First-principles data

[r2SCAN meta-GGA] SrAsF5 (No. 57): electron effective mass = 1.20 electron masses
[r2SCAN meta-GGA] hexagonal Eu(OH)3: electron effective mass = 29.00 electron masses